{"formula": "In7P2Sb5", "sg": "Cm", "xc": "HSE06", "computed occupied-unoccupied gap [eV]": 0.017}
{"formula": "RbFeO6I", "sg": "P312", "xc": "r2SCAN", "lattice constant a [angstrom]": 5.017, "c [angstrom]": 6.392}
{"formula": "LaIrSn3", "sg": "I4mm", "case": "(1 0 0)-oriented surface, 11.9 Å slab", "xc": "rVV10", "remark": "doubtful: it includes the strain energy of another functional's geometry", "surface energy σ [J m⁻²]": 0.8}
{"formula": "diplatinum silicide (Pt2Si)", "sg": "I4/mmm", "case": "gallium incorporated on the platinum sublattice, with 12.5% gallium", "xc": "AM05", "DOS near EF (about ±0.4 eV) [states/eV per atom]": 0.376}
{"formula": "Ba2Se3", "sg": "P-1", "case": "(0 1 0)-oriented surface, 14.7 Å slab", "xc": "PBEsol", "electron affinity [eV]": 2.0}
{"formula": "ordered Nb0.75Ta0.25W1.5Mo0.5", "sg": "Immm", "xc": "PBEsol", "DOS near EF (about ±0.4 eV) [states/eV per atom]": 0.473, "VRH shear modulus G [GPa]": 119.7, "E_Hill [GPa]": 313.2, "Γ-point frequency of the computational cell's topmost phonon branch [cm^-1]": 270.6, "mixing enthalpy with respect to Immm NbW2Mo and Immm NbW2Ta [meV per atom]": -6.980, "Poisson's ratio (Voigt–Reuss–Hill average)": 0.308}
{"formula": "lithium indium ditelluride (LiInTe2)", "sg": "Pnnm", "xc": "PBEsol", "remark": "doubtful: the gap is so narrow that the bands may be inverted", "electron effective mass [m_e]": 0.45}
{"formula": "Fe3PtNi12", "sg": "Pmmm", "case": "neutral Ni-on-Fe antisite (site 1 of 2), 32-atom cell", "xc": "PBEsol", "DOS near EF (about ±0.4 eV) [states/eV per atom]": 1.093, "spin polarization P close to the Fermi level [%]": -53.74, "total magnetic moment per cell [μ_B]": 30.36, "maximum site-projected spin moment [μ_B]": 2.868}